Calculated properties

With HSE06+D3(BJ), we obtain for C17H10N5O8Te4 in P-1 (remark: doubtful: it includes the strain energy of another functional's geometry) an E_form of 0.01 eV/atom.